crystal; symmetry; case; lab value; functional; remark; result
hexagonal Be; P6₃/mmc; neutral C at an interstitial site (Cᵢ), 36 atoms per supercell; -; DFT (PBE); -; largest shift of a host atom 0.093 Å
tetragonal NaAg₃Cl₂Br₂; P4mm; neutral missing Cl atom (v_Cl) (next to 5 Ag and 1 Na), supercell size: 32 atoms, reference: pure elements; -; MACE-MPA-0 (machine-learned potential); -; formation energy 2.02 eV
orthorhombic YNbSi₄; Amm2; neutral C at an interstitial site (Cᵢ), 30 atoms per supercell; -; DFT (PBE); -; density of states within about 0.4 eV of the Fermi level 0.368 states/eV per atom
HfZrTi2Si8; Cm; Nb substituting for Ti, 1 in 4; -; r2SCAN meta-GGA; -; density of states within about 0.4 eV of the Fermi level 0.299 states/eV per atom
monoclinic Pb₃Sn₂S₅; C2/m; -; -; DFT (PBEsol); -; volume 24.8 Å³ per atom
tetragonal HfTiO₄; I4̄m2; -; HfTiO4 (Pbcn): density 7.21 g/cm³; DFT (PBEsol); -; "lattice constant a 3.885 Å; lattice constant c 10.04 Å; density 6.364 g/cm³; mean distance to the nearest neighbour 1.978 Å; shortest distance between two atoms 1.966 Å"
Si6GeC3Sn2; Cm; -; -; PET-OMat-S (machine-learned potential); -; formation energy 0.35 eV per atom
cubic SnGe₃Se₄; Pm3̄m; -; -; rev-vdW-DF2; -; highest zone-centre vibration of the computed cell 137.2 cm⁻¹
tetragonal Zr₂CuSe₄; I4₁/amd; -; -; GFN1-xTB (tight binding); -; density of states within about 0.4 eV of the Fermi level 0.863 states/eV per atom
tetragonal Cr₃MnGaAl; P4mm; -; -; DFT (PBEsol); -; "elastic constant C33 305.6 GPa; elastic constant C44 121.5 GPa; Poisson's ratio (Hill average) 0.262; longitudinal speed of sound in a polycrystal 7.239 km/s; transverse speed of sound in a polycrystal 4.112 km/s; elastic Debye temperature 594.7 K"
SeO2; Pmc21; P substituting for O (site 1 of 3), 1 in 16; -; PBE+D3(BJ); -; "net spin moment of the cell 1 μB; largest spin moment on one atom 0.299 μB"
trigonal Si₃GeSn₂; P3m1; -; -; GFN1-xTB (tight binding); -; elastic constant C44 23.04 GPa
monoclinic NbMoAs₂; P2₁/m; (010) surface plane, 6.9 Å thin film; -; PW91; -; work function 4.33 eV
HgCdSe2; P3m1; (11-20) surface, 4.4 Å film; -; DFT (PBE); -; electron affinity 3.99 eV
hexagonal AgZn₂; P6₃/mmc; -; -; r2SCAN meta-GGA; doubtful: the k-mesh, or the interpolation on it, may be too coarse; "lattice constant a 5.087 Å; lattice constant c 8.038 Å"
monoclinic Pd₂GeSi; P2₁; (100) surface plane, 4.9 Å thin film; -; PW91; -; work function 4.49 eV
rhombohedral Ti₂NbTa₂C₅; R3m; B-on-C substitution (B_C) (next to 3 Nb and 3 Ta), doped with 6.67% boron; -; DFT (PBE); -; density of states within about 0.4 eV of the Fermi level 0.295 states/eV per atom
rhombohedral Al₂O₃; R3̄; neutral missing O atom (v_O), 40-atom supercell, Al-rich conditions; -; PBE+D4; doubtful: it includes the strain energy of another functional's geometry; formation energy 1.86 eV
rhombohedral PbSnSe₂Te; R3m; neutral missing Te atom (v_Te), supercell size: 35 atoms, reference: pure elements; -; DFT-LDA; doubtful: it includes the strain energy of another functional's geometry; formation energy 0.77 eV
cubic NbIn₃N₄; Pm3̄m; -; -; DFT (PBE); doubtful: it includes the strain energy of another functional's geometry; formation energy 0.23 eV per atom
α-quartz GeO2; P3221; neutral Ge vacancy, 27-atom cell; undoped GeO2 (hexagonal, quartz type, P3121): band gap 6.6 eV; DFT (PBE); -; "computed widest gap near the Fermi level 1.499 eV; computed gap between filled and empty levels 0.438 eV"
tetragonal AlTaO₄; I4̄m2; -; -; HSE06@PBE; -; computed band gap 4.14 eV
2H β-GaSe; -; 2D sheet, 4L; GaSe (phase not stated): electron affinity 3.35 eV; r²SCAN+D3(BJ); -; electron affinity 3.90 eV
cubic BaSr₃; Fm3̄m; neutral Ba self-interstitial (Baᵢ), 32 atoms per supercell; -; DFT (PBE); -; density of states within about 0.4 eV of the Fermi level 1.425 states/eV per atom
rhombohedral Sc₃Al₂GaN₆; R3; neutral missing Sc atom (v_Sc), 24 atoms per supercell; -; AM05; -; "net spin moment of the cell 3.002 μB; largest spin moment on one atom 0.490 μB"
orthorhombic CsTeSeO₆; Imma; neutral missing Te atom (v_Te), 36 atoms per supercell; -; DFT (PBE); -; "mean outward shift of the defect site's first shell of neighbours 0.123 Å; largest shift of a host atom 0.321 Å"
orthorhombic BaTiO₃; Pmm2; N-on-O substitution (N_O) (site 2 of 3), +0.8% biaxial strain in the (100) plane, 1/24 doping; -; LDA+U; -; "net spin moment of the cell 1 μB; largest spin moment on one atom 0.672 μB"
beta-Ge₃N₄; -; -; -; DFT (PBE); -; elastic constant C44 65.67 GPa
trigonal SrInAl₂Sb; P3m1; Sn-on-In substitution (Sn_In), doped with 16.7% tin; -; DFT (PBE); -; density of states within about 0.4 eV of the Fermi level 0.310 states/eV per atom
tetragonal Mg₄ZnSe₅; I4/m; -; -; DFT (PBE); -; "lattice constant a 8.666 Å; lattice constant c 5.481 Å"
triclinic Mg₃CdZn₂O₆; P1; neutral missing O atom (v_O) (site 6 of 6), supercell size: 24 atoms, reference: pure elements; -; MACE-MPA-0 (machine-learned potential); -; formation energy 3.99 eV
monoclinic Be₂BrCl₃; Cm; -; -; PBE+D3(BJ); -; static dielectric constant 3.7